Simulation summary

In0.75Ga0.25As0.75Sb0.25/Al0.5Ga0.5As0.375Sb0.625 heterostructure, strained to InP (001) by HSE06 + spin-orbit coupling => CBO (Al0.5Ga0.5As0.375Sb0.625 relative to In0.75Ga0.25As0.75Sb0.25) 1.05 eV, VBO (In0.75Ga0.25As0.75Sb0.25 relative to Al0.5Ga0.5As0.375Sb0.625) 0.0919 eV, computed energy gap of In0.75Ga0.25As0.75Sb0.25 0.201 eV, computed energy gap of Al0.5Ga0.5As0.375Sb0.625 1.34 eV
Ga0.875In0.125Sb/In0.1875Al0.8125As0.6875Sb0.3125 heterostructure, strained to GaSb (001) by HSE06 + spin-orbit coupling => CBO (In0.1875Al0.8125As0.6875Sb0.3125 relative to Ga0.875In0.125Sb) 0.248 eV, VBO (Ga0.875In0.125Sb relative to In0.1875Al0.8125As0.6875Sb0.3125) 0.615 eV, computed energy gap of Ga0.875In0.125Sb 0.453 eV, computed energy gap of In0.1875Al0.8125As0.6875Sb0.3125 1.32 eV
Zn0.75Hg0.25S/magnesium sulfide heterostructure, strained to ZnS0.75Se0.25 (001) by HSE06 + spin-orbit coupling => CBO (MgS relative to Zn0.75Hg0.25S) 1.07 eV, VBO (Zn0.75Hg0.25S relative to MgS) 1.15 eV, computed energy gap of Zn0.75Hg0.25S 2.31 eV, computed energy gap of MgS 4.54 eV
In0.625Ga0.375As/In0.0625Al0.9375As on In0.125Al0.875As(001) by HSE06 + spin-orbit coupling => CBO (In0.0625Al0.9375As relative to In0.625Ga0.375As) 0.696 eV, VBO (In0.625Ga0.375As relative to In0.0625Al0.9375As) 0.656 eV, computed energy gap of In0.625Ga0.375As 0.583 eV, computed energy gap of In0.0625Al0.9375As 1.93 eV
indium arsenide/Al0.375In0.625As heterostructure, strained to InAs0.75P0.25 (001) by HSE06 + spin-orbit coupling => CBO (Al0.375In0.625As relative to InAs) 0.485 eV, VBO (InAs relative to Al0.375In0.625As) 0.151 eV, computed energy gap of InAs 0.308 eV, computed energy gap of Al0.375In0.625As 0.943 eV
In0.5Ga0.5As0.9375Sb0.0625/Al0.0625Ga0.9375As0.5625Sb0.4375 heterostructure, strained to InP (001) by HSE06 + spin-orbit coupling => CBO (Al0.0625Ga0.9375As0.5625Sb0.4375 relative to In0.5Ga0.5As0.9375Sb0.0625) 0.447 eV, VBO (In0.5Ga0.5As0.9375Sb0.0625 relative to Al0.0625Ga0.9375As0.5625Sb0.4375) -0.246 eV, computed energy gap of In0.5Ga0.5As0.9375Sb0.0625 0.562 eV, computed energy gap of Al0.0625Ga0.9375As0.5625Sb0.4375 0.764 eV
β-Ga1.5In0.5O3/β-Ga1.75In0.25O3 heterostructure, strained to β-Ga1.75In0.25O3 (−201) by a dielectric-dependent hybrid + spin-orbit coupling => CBO (β-Ga1.75In0.25O3 relative to β-Ga1.5In0.5O3) 0.0684 eV, computed energy gap of β-Ga1.5In0.5O3 4.54 eV, computed energy gap of β-Ga1.75In0.25O3 4.76 eV
In0.5625Al0.0625Ga0.375As/Al0.3125Ga0.6875As0.9375Sb0.0625 on InP(001) by HSE06 + spin-orbit coupling => CBO (Al0.3125Ga0.6875As0.9375Sb0.0625 relative to In0.5625Al0.0625Ga0.375As) 0.447 eV, VBO (In0.5625Al0.0625Ga0.375As relative to Al0.3125Ga0.6875As0.9375Sb0.0625) -0.0959 eV, computed energy gap of In0.5625Al0.0625Ga0.375As 0.691 eV, computed energy gap of Al0.3125Ga0.6875As0.9375Sb0.0625 1.04 eV
Ga0.9375In0.0625As/aluminum phosphide heterostructure, strained to AlAs0.0625P0.9375 (110) by HSE06 + spin-orbit coupling => CBO (AlP relative to Ga0.9375In0.0625As) -0.301 eV, VBO (Ga0.9375In0.0625As relative to AlP) 1.37 eV, computed energy gap of Ga0.9375In0.0625As 1.17 eV, computed energy gap of AlP 2.24 eV
Cd0.9375Zn0.0625Se/Mg0.6875Cd0.3125Se heterostructure, strained to GaSb (001) by HSE06 + spin-orbit coupling => CBO (Mg0.6875Cd0.3125Se relative to Cd0.9375Zn0.0625Se) 0.761 eV, VBO (Cd0.9375Zn0.0625Se relative to Mg0.6875Cd0.3125Se) 0.443 eV, computed energy gap of Cd0.9375Zn0.0625Se 1.40 eV, computed energy gap of Mg0.6875Cd0.3125Se 2.61 eV
ZnS0.5Te0.5/AlP on GaAs0.71P0.29(110) by HSE06 + spin-orbit coupling (remark: this method failed a lab check: barrier for electrons) => CBO (AlP relative to ZnS0.5Te0.5) -0.531 eV
In0.5Al0.1875Ga0.3125As/In0.1875Al0.75Ga0.0625As0.8125Sb0.1875 heterostructure, strained to InP (001) by HSE06 + spin-orbit coupling => CBO (In0.1875Al0.75Ga0.0625As0.8125Sb0.1875 relative to In0.5Al0.1875Ga0.3125As) 0.679 eV, VBO (In0.5Al0.1875Ga0.3125As relative to In0.1875Al0.75Ga0.0625As0.8125Sb0.1875) 0.0565 eV, computed energy gap of In0.5Al0.1875Ga0.3125As 0.931 eV, computed energy gap of In0.1875Al0.75Ga0.0625As0.8125Sb0.1875 1.67 eV
Ga0.75In0.25As/Ga0.3125In0.6875P heterostructure, strained to Ga0.75In0.25As (001) by HSE06 + spin-orbit coupling => CBO (Ga0.3125In0.6875P relative to Ga0.75In0.25As) 0.276 eV, VBO (Ga0.75In0.25As relative to Ga0.3125In0.6875P) 0.443 eV, computed energy gap of Ga0.75In0.25As 0.883 eV, computed energy gap of Ga0.3125In0.6875P 1.60 eV
Si0.09375Ge0.90625/Si0.5Ge0.5 on Si0.375Ge0.625(001) by HSE06 + spin-orbit coupling => CBO (Si0.5Ge0.5 relative to Si0.09375Ge0.90625) -0.280 eV, VBO (Si0.09375Ge0.90625 relative to Si0.5Ge0.5) 0.379 eV, computed energy gap of Si0.09375Ge0.90625 0.802 eV, computed energy gap of Si0.5Ge0.5 0.900 eV
indium arsenide/In0.25Al0.625Ga0.125As0.375Sb0.625 heterostructure, strained to InP (001) by HSE06 + spin-orbit coupling => CBO (In0.25Al0.625Ga0.125As0.375Sb0.625 relative to InAs) 1.18 eV, VBO (InAs relative to In0.25Al0.625Ga0.125As0.375Sb0.625) -0.246 eV, computed energy gap of InAs 0.319 eV, computed energy gap of In0.25Al0.625Ga0.125As0.375Sb0.625 1.25 eV
zinc telluride/magnesium selenide heterostructure, strained to Zn0.03Cd0.97S (110) by HSE06 + spin-orbit coupling => CBO (MgSe relative to ZnTe) -0.309 eV, VBO (ZnTe relative to MgSe) 2.03 eV, computed energy gap of ZnTe 1.82 eV, computed energy gap of MgSe 3.54 eV